Within PBE0-D3(BJ)//ωB97X-D3(BJ), the gas-phase dissociative ionization e⁻ + SiMe2(OSiMe3) → SiMe2 + OSiMe3⁺ (rearranged) + 2 e⁻ (remark: not checked against measurements) is found to have a thermodynamic energy threshold E_thr at 0 K of 10.62 eV.
Within CCSD(T)//ωB97X-D3(BJ), the gas-phase ion-pair formation e⁻ + InOF → InO⁺ (as loosely held pieces) + F⁻ + e⁻ (remark: not checked against measurements) is found to have a thermodynamic energy threshold E_thr at 0 K of 9.62 eV.
Within B2GP-PLYP-D3(BJ)//ωB97X-D3(BJ), dissociative electron attachment to gas-phase GaCl₃(C₂H₄) yielding Cl⁻ and GaCl₂(C₂H₄) (remark: not checked against measurements) is found to have a thermodynamic energy threshold E_thr at 0 K of 0.62 eV.
Within PBE0-D3(BJ)//ωB97X-D3(BJ), the gas-phase dissociative electron attachment e⁻ + Sn(O)Me2 → Sn(O)Me⁻ + CH3 (remark: not checked against measurements) is found to have a thermodynamic energy threshold E_thr at 0 K of 0.11 eV.
Within PBE0-D3(BJ)//ωB97X-D3(BJ), the gas-phase dissociative electron attachment e⁻ + CF3CF=CH2 → CH2CFCF2 + F⁻ (parent molecule: 2,3,3,3-tetrafluoropropene) (remark: not checked against measurements) is found to have a thermodynamic energy threshold E_thr at 0 K of 1.54 eV.
the gas-phase dissociative electron attachment e⁻ + ScBr2(NH2) → ScBr(NH2)⁻ + Br was studied in CCSD(T)//ωB97X-D3(BJ) (remark: not checked against measurements; spin-contaminated), where its thermodynamic energy threshold E_thr at 0 K equals 3.55 eV.
Within PBE0-D3(BJ)//ωB97X-D3(BJ), the gas-phase electron-impact dissociative ionization e + FSO₃H → OSFO₂⁺ + H + 2e (parent molecule: fluorosulfonic acid) (remark: not checked against measurements) is found to have a thermodynamic energy threshold E_thr at 0 K of 17.28 eV.
dissociative electron ionisation of isolated TiCl(NH₂)₂ (products: TiCl(NH₂), NH₂⁺, 2 e⁻) was studied in PBE0-D3(BJ)//ωB97X-D3(BJ) (remark: not checked against measurements), where its thermodynamic energy threshold E_thr at 0 K equals 15.03 eV.
Within PBE0-D3(BJ)//ωB97X-D3(BJ), the gas-phase dissociative electron attachment e⁻ + HfCpCl3 → HfCpCl2 + Cl⁻ (remark: not checked against measurements) is found to have a thermodynamic energy threshold E_thr at 0 K of 1.47 eV.
the gas-phase dissociative electron attachment e⁻ + InMe2(OMe) → InMe(OMe) + CH3⁻ was studied in r2SCAN-D4//ωB97X-D3(BJ) (remark: not checked against measurements), where its thermodynamic energy threshold E_thr at 0 K equals 2.46 eV.
the gas-phase dissociative ionization e⁻ + CH2FO → CH2F⁺ + O + 2 e⁻ (parent molecule: fluoromethoxy radical) was studied in CCSD(T)//ωB97X-D3(BJ) (remark: not checked against measurements), where its thermodynamic energy threshold E_thr at 0 K equals 13.27 eV.
Within r2SCAN-D4//ωB97X-D3(BJ), the gas-phase dissociative electron attachment e⁻ + WH5 → WH4 + H⁻ (remark: not checked against measurements) is found to have a thermodynamic energy threshold E_thr at 0 K of 1.65 eV.
dissociative electron attachment to gas-phase GaI₃ yielding I⁻ and GaI₂ was studied in ωB97M-V//ωB97X-D3(BJ) (remark: not checked against measurements), where its thermodynamic energy threshold E_thr at 0 K equals -0.25 eV.
Within ωB97M-V//ωB97X-D3(BJ), dissociative electron attachment to gas-phase RuI₄ yielding I⁻ and RuI₃ (remark: not checked against measurements; the double hybrid and the other functionals disagree) is found to have a thermodynamic energy threshold E_thr at 0 K of -1.44 eV.
Within r2SCAN-D4//ωB97X-D3(BJ), the gas-phase dissociative electron attachment e⁻ + ZnMe(NHtBu) → Zn(NHtBu) + CH3⁻ (remark: not checked against measurements) is found to have a thermodynamic energy threshold E_thr at 0 K of 3.14 eV.
Within B2GP-PLYP-D3(BJ)//ωB97X-D3(BJ), the gas-phase dissociative ionization e⁻ + ScCl2(OEt) → ScCl2⁺ + OEt + 2 e⁻ (remark: not checked against measurements; a structure keeps a stray imaginary mode) is found to have a thermodynamic energy threshold E_thr at 0 K of 12.32 eV.
Within r2SCAN-D4//ωB97X-D3(BJ), the I⁺ + Y + 2e⁻ channel in the electron ionization of gas-phase YI (remark: not checked against measurements; includes a large, rough spin-orbit shift; an atom's spin-orbit lowering may be too small) is found to have a thermodynamic energy threshold E_thr at 0 K of 13.79 eV.
the gas-phase dissociative electron attachment e⁻ + InH(NEtMe) → In(NEtMe) + H⁻ was studied in ωB97M-V//ωB97X-D3(BJ) (remark: not checked against measurements), where its thermodynamic energy threshold E_thr at 0 K equals 0.34 eV.
the gas-phase ion-pair formation e⁻ + ZrCpCl2 → ZrCpCl⁺ + Cl⁻ + e⁻ was studied in PBE0-D3(BJ)//ωB97X-D3(BJ) (remark: not checked against measurements), where its thermodynamic energy threshold E_thr at 0 K equals 7.85 eV.
the ionizing electron–SeO(OH) collision in the gas phase that yields the SeO cation, a neutral OH fragment and 2 free electrons was studied in PBE0-D3(BJ)//ωB97X-D3(BJ) (remark: not checked against measurements), where its thermodynamic energy threshold E_thr at 0 K equals 12.69 eV.
dissociative electron capture by gaseous Ti(O)H to give TiH⁻ and atomic oxygen was studied in CCSD(T)//ωB97X-D3(BJ) (remark: not checked against measurements; some of this molecule's thresholds have a large triples correction), where its thermodynamic energy threshold E_thr at 0 K equals 6.43 eV.
the gas-phase electron-impact dissociative ionization e + AsF₅ → AsF₄⁺ + F + 2e was studied in CCSD(T)//ωB97X-D3(BJ) (remark: not checked against measurements), where its thermodynamic energy threshold E_thr at 0 K equals 13.72 eV.
the gas-phase dissociative ionization e⁻ + SiF2(OtBu) → SiF2⁺ + OtBu + 2 e⁻ was studied in ωB97M-V//ωB97X-D3(BJ) (remark: not checked against measurements), where its thermodynamic energy threshold E_thr at 0 K equals 13.52 eV.
Within B2GP-PLYP-D3(BJ)//ωB97X-D3(BJ), the gas-phase DEA channel SnF₂(NH₂) + e⁻ → SnF₂⁻ + NH₂ (remark: not checked against measurements) is found to have a thermodynamic energy threshold E_thr at 0 K of -0.08 eV.